Simulation summary

r²SCAN+U run on Rb2KFeF6 [P21/c] finished: density = 3.62 g/cm³, energy above competing phases = -19 meV/atom
GGA-PBE run on CaBeSi [P63/mmc] finished: density = 2.25 g/cm³, energy above competing phases = 26 meV/atom, cohesive energy = 3.74 eV/atom, states at Fermi level = 0.28 per eV per atom
r²SCAN run on TiTaVB6 [P-6m2] finished: density = 7.49 g/cm³, energy above competing phases = 15 meV/atom, cohesive energy = 6.91 eV/atom, states at Fermi level = 0.31 per eV per atom
r²SCAN run on HfCo [Pnma] finished: density = 12.71 g/cm³, energy above competing phases = 167 meV/atom, cohesive energy = 5.79 eV/atom, states at Fermi level = 0.46 per eV per atom
r²SCAN run on La2Ge2Bi [P4/mbm] finished: density = 7.63 g/cm³, energy above competing phases = 104 meV/atom, cohesive energy = 4.46 eV/atom, states at Fermi level = 0.46 per eV per atom
r²SCAN run on LuPtGa [Pnma] finished: density = 13.14 g/cm³, energy above competing phases = -72 meV/atom, cohesive energy = 5.47 eV/atom, states at Fermi level = 0.44 per eV per atom
r²SCAN+U run on CsCrF3 [P4/mmm] finished: density = 4.99 g/cm³, energy above competing phases = 99 meV/atom
r²SCAN run on SbSI [I41md] finished: density = 4.29 g/cm³, cohesive energy = 2.56 eV/atom [observed: SbSI (phase not stated): density = 5250 kg/m³ (273 K)]
r²SCAN+U run on CoCrO4 [Cmcm] finished: density = 4.07 g/cm³, energy above competing phases = -36 meV/atom [observed: CoCrO4 (phase not stated): density = 4 g/cm³ (298 K)]
r²SCAN run on ZrTc2 [Fd-3m] finished: density = 9.35 g/cm³, cohesive energy = 6.40 eV/atom, states at Fermi level = 1.18 per eV per atom
r²SCAN+rVV10 run on TaMoSe4 [Pm] finished: density = 7.70 g/cm³, energy above competing phases = -4 meV/atom, cohesive energy = 5.04 eV/atom, states at Fermi level = 0.06 per eV per atom
r²SCAN run on TiCu2 [I4/mmm] finished: density = 7.35 g/cm³, energy above competing phases = 11 meV/atom, cohesive energy = 4.27 eV/atom, states at Fermi level = 0.30 per eV per atom
r²SCAN run on CaAuBi [P63mc] finished: density = 9.43 g/cm³, energy above competing phases = 47 meV/atom, cohesive energy = 3.36 eV/atom, states at Fermi level = 0.05 per eV per atom
r²SCAN run on Bi2GaO6 [P42/mnm] finished: density = 8.33 g/cm³, energy above competing phases = 95 meV/atom, cohesive energy = 3.94 eV/atom, states at Fermi level = 0.27 per eV per atom
r²SCAN run on CaGeSe2 [R-3m] finished: density = 4.57 g/cm³, energy above competing phases = 119 meV/atom, cohesive energy = 3.92 eV/atom
r²SCAN+U run on LiCo3O4 [Cmmm] finished: density = 5.58 g/cm³
GGA-PBE run on AgTe [Cmcm] finished: density = 6.67 g/cm³, energy above competing phases = 67 meV/atom, cohesive energy = 2.45 eV/atom, states at Fermi level = 0.53 per eV per atom [observed: AgTe (empressite, Pnma): density = 7.58 g/cm³ (from X-ray cell)]
r²SCAN+rVV10 run on ordered LaI2.25Br0.75 [Pm] finished: density = 5.43 g/cm³, energy above competing phases = 11 meV/atom, cohesive energy = 4.05 eV/atom
r²SCAN+U run on FrFe2F7 [P4/mmm] finished: density = 4.82 g/cm³, energy above competing phases = 5 meV/atom
r²SCAN+rVV10 run on Ir2S3 [Pbcn] finished: density = 10.19 g/cm³, cohesive energy = 5.40 eV/atom [observed: density = 10.2 g/cm³, cohesive energy = 5.06 eV per atom]
r²SCAN+rVV10 run on Cs3BiSe3 [P213] finished: density = 4.79 g/cm³, energy above competing phases = -57 meV/atom, cohesive energy = 3.01 eV/atom
GGA-PBE run on LaAuIn [P-62m] finished: density = 9.64 g/cm³, energy above competing phases = -47 meV/atom, cohesive energy = 3.96 eV/atom, states at Fermi level = 0.51 per eV per atom
r²SCAN+rVV10 run on Tl2HgSb2Te5 [R3m] finished: density = 7.31 g/cm³, energy above competing phases = 26 meV/atom, cohesive energy = 2.56 eV/atom
r²SCAN run on Mn3Ni2Ga [Pmmm] finished: density = 7.46 g/cm³, energy above competing phases = 44 meV/atom, cohesive energy = 3.88 eV/atom, states at Fermi level = 0.47 per eV per atom